{"compound": "initially unpassivated tungsten (110) surface with fluorine adsorbed to an areal density of 28.3 atoms/nm²", "system": "reaction 1/2 F2(g) → F(surface), 0.85 nm² supercell", "method": "r2SCAN+rVV10", "remark": "this method missed its lab check; a rebuilt layer, which a real surface needn't reach", "average reaction energy from zero to this coverage [eV]": -3.75, "mean reaction energy between 21.2 nm⁻² and this coverage [eV]": -3.35}
{"compound": "gas-phase reaction MoO2Br2 + cyclo[OSiH2OSiH2OSiH2] → MoO2(OSiH2OSiH2OSiH2Br)Br", "system": "second reactant: a molecular model of a siloxane ring of three Si; surface modeled: silica", "method": "PBE0-D3(BJ)//ωB97X-D3(BJ)", "remark": "not checked against measurements", "Δ_rH(298 K) [kJ/mol]": -10.7}